With PBEsol on HSE06 geometries, we obtain for a F-on-O substitution paired with a La-on-Zr substitution in monoclinic ZrO2 (P21/c) (charge +1, spin 1/2, on the O site with 3 Zr at a mean 2.09 Å, about C1 symmetry, nucleus: Zr with 7 O at 2.02 to 2.37 Å, 2.12 Å from the atom with the most spin) (remark: a lower, rearranged state exists; the isotropic part lacks core polarization) a ⁹¹Zr anisotropic hyperfine coupling constant b (A∥ = a + 2b) of -1.56 MHz.